Formula; Theory; Density [g/cm³]; Number density [atoms/nm³]; Mean coordination
amorphous germanium-antimony-tellurium (6 at.% Ge, 24 at.% Sb and 70 at.% Te); a learned potential; 5.935; 29.08; 3.019